Compound  Symmetry  Case  Theory  Remark  Result
interstitial H near the interface of pseudomorphic Al0.5Ga0.5N on GaN(0001)  -  2.7 Å into the GaN from interface 1, the Ga face, (0001), of GaN against Al0.5Ga0.5N, bonded to 1 N at charge +1, bonded to 3 Ga at charge -1  HISS  one site in one model; its depth differs with its charge; the same calculation in HSE06 missed its lab check  +1/-1 trap level above the GaN valence band edge 3.35 eV
uncovered Ti(0001) surface  -  reaction NH3 → NH2* + H* (dissociative adsorption), 1.19 nm² slab cell  r²SCAN+rVV10  r2SCAN+rVV10's magnetism here may be an artefact  R(H-N) in the transition-state geometry, bond broken 1.18 Å; lower bound on the magnitude of the imaginary frequency at the transition state 616 cm-1
freestanding (010)-oriented HfO2 thin film 6 cation layers thick, cut from the ferroelectric orthorhombic Pca2_1 phase  -  polar axis c, 2×1 cell, bare, doped with 2 Al for Hf and 1 O vacancy per 53 Å² cell, dopants in the second cation layer at the face with the higher vacuum level before doping  r²SCAN+rVV10  not checked against measurements  mean effective co-ordination number of aluminum 4.5; average Al–ligand distance in the first coordination shell 1.833 Å; ⟨q_Bader⟩ of Al 2.49 e; min. Al–Al pair distance 3.22 Å; closest Al-to-O-vacancy distance 2.14 Å; mean per-bond change in bond vector at large distances from the dopants 0.02 Å
uncovered Ta(110) surface  -  reaction SiHMe3 → SiMe3* + H* (dissociative adsorption), 1.23 nm² slab cell  rev-vdW-DF2//r²SCAN+rVV10  not checked against measurements  reaction energy relative to the separated reactants -1.91 eV; reaction energy at the most stable site found, from separated reactants to product -2.03 eV
NH2/H-terminated AlN(10-10) (one NH2 on each top-layer Al, one H on each top-layer N)  -  surface N atom (bonded to H and Al, and to Si of the adsorbate; accepting an H bond from N; level with the adsorbate-free surface's top heavy atom) beside the adsorbed product of the step N-H* + SiCl4 → N-SiCl3* + HCl, surface concentration Γ = 1.08 nm⁻²  r²SCAN ΔSCF on r²SCAN+rVV10 geometries  its lab check passed, but had no case like this; the product may have lower forms  N 1s BE (vs. E_vac of the adsorbate-free surface, one-point calibration to experiment) 401.01 eV; binding energy offset of the nitrogen 1s photoemission peak from the substrate's own peak 0.14 eV; initial-state component of the N 1s binding energy shift with respect to the substrate line -0.40 eV; final-state contribution to the N 1s core-level shift relative to the substrate peak 0.54 eV
C_O point defect close to the interface of amorphous HfO2 on amorphous InGa3Zn2O8  -  in the amorphous HfO2, 0.1 Å away from interface 1  DFT-r2SCAN  one site in one model; one charge is only metastable; includes a wider rearrangement of the stack; the same calculation in HSE06 missed its lab check  ε(+6/+4) − E_VBM, a-InGa3Zn2O8 2.46 eV; ε(+1/0) − E_VBM, a-InGa3Zn2O8 2.81 eV; ε(0/-1) − E_VBM, a-InGa3Zn2O8 3.02 eV
β-Si3N4(10-10) with 4.5 NH2 and 4.5 NH per nm²  -  reaction N-H* + WF6 → N-WF5* + HF (first ligand exchange), 1.32 nm² cell  r²SCAN+rVV10  not checked against measurements; other bonds change too  overall reaction energy ΔE (isolated reactants → isolated products) -0.76 eV; ΔE_rxn from separated reactants to products still adsorbed on the surface -1.38 eV; energy required to desorb the gaseous product 0.62 eV
hydroxylated monoclinic HfO2(-111), with 2.3 terminal OH and 2.3 bridging OH per nm²  -  band of the rock of CH3 bonded to In (the lower in wavenumber of 2 such; 2 modes per cell) at the reacting site after the step O-H* + InMe3 → O-InMe2* + CH4, 1.3 nm² cell  rev-vdW-DF2  such values missed their lab check in r2SCAN+rVV10; the product may have lower forms  mean harmonic wavenumber weighted by IR intensity 662 cm-1
theta-Al2O3  C2/m  Mg on Al's site next to a vacancy of Al, charge -1, spin 3/2, on the Al site with 4 O at a mean 1.77 Å and the Al site with 6 O at a mean 1.93 Å, about Cs symmetry, nucleus: Al with 6 O at 1.82 to 1.95 Å, 4.78 Å from the atom with the most spin, mean of 2 alike  DFT-HSE06  the ground state is unsure; the isotropic part lacks core polarization  smallest-magnitude principal component of A(²⁷Al) -11.2 MHz; ²⁷Al principal hyperfine constant A_ii (middle in magnitude) -12.6 MHz; largest-magnitude principal value of the ²⁷Al hyperfine tensor -12.7 MHz
the reaction Ir(CH2CHCH2)(CO)3* → Ir(CH2CCH2)(CO)3* + H* on Ir(211) precovered with 7.7 CO per nm²  -  1.82 nm² cell  harmonic transition-state theory on r²SCAN+rVV10//rev-vdW-DF2  the same calculation in rev-vdW-DF2 missed its lab check on clean surfaces' barriers; may be too fast, as any rise to the separated fragments isn't counted  log10 of the reactive sticking probability at 300 °C, assuming no blocking by the layer 0.0
W  Im-3m  Hf on W's site  DFT-r2SCAN  -  q_Bader(Hf) 1.30 e; Hf site moment, m(Hf) 0 μB; relaxation volume 3.9 Å^3; minimum Hf-W distance 2.79 Å
SF6 on clean hexagonal La2O3(0001)  -  0.83 intact molecules per nm²  rev-vdW-DF2//r²SCAN+rVV10  not checked against measurements; at best metastable, as a reacted form is lower in r2SCAN+rVV10  adsorption energy, defined as E(adsorbate/surface) − E(surface) − E(free adsorbate) -0.21 eV
the aqueous cleavage of the Si-O bond of Si(GeH3)3-OH (a cluster model of SiGe) by water (helped by H3PO4)  -  3 further explicit waters, etchant at 1 mol/L, associative path  LC-ωPBE-D3(BJ)/SMD//B3LYP-D4  this method missed its lab check  activation free energy at 25 °C (largest rise from the reactants or any earlier minimum) 73.5 kJ/mol; log10 of the per-bond transition state theory rate in s⁻¹ at 25 °C in 1 M etchant -0.1
Co diffusing along a symmetric Σ5 (310)[001] tilt boundary in BCC niobium  -  -  RPBE  the same calculation in r2SCAN missed its lab check; metastable, as the host can rebuild around the defect  activation energy for migration of the Co interstitial or interstitialcy along [001] 0.09 eV; activation energy for migration of the Co interstitial or interstitialcy along [1-30] 0.09 eV
reaction 2 Ni(iPr-amd)2(g) + 7/2 [AlCl3]2(g) + 13/2 H2(g) → Ni2Al3(s) + 4 Al(iPr-amd)Cl2(g) + 13 HCl(g)  -  iPr-amd: N,N'-diisopropylacetamidinate  rev-vdW-DF2  this method missed its lab check, putting depositions too far uphill  reaction energy from total electronic energies 4.41 eV; reaction Gibbs energy at 200 °C with all gaseous species at partial pressures of 1 bar 0.58 eV; reaction Gibbs energy at 300 °C with all gaseous species at partial pressures of 1 bar -0.20 eV; reaction Gibbs energy at 400 °C with all gaseous species at partial pressures of 1 bar -0.98 eV
adsorbate-free buckled-dimer Ge(100)-p(2×2) surface  -  one impact of a neutral 25 eV Ar atom, incident along the surface normal, impact point 0.1 Å from the centre of the widest gap among the topmost atoms, path 1.88 Å from Ge at 1.6 Å below the top and 0.26 Å from Ge at 3.0 Å below the top, substrate at 0 K, snapshot at maximum force on the projectile  r²SCAN+rVV10 on r²SCAN geometries  not checked against measurements; one trajectory, not a mean  potential energy with respect to the substrate at rest and the projectile at infinite separation 16.93 eV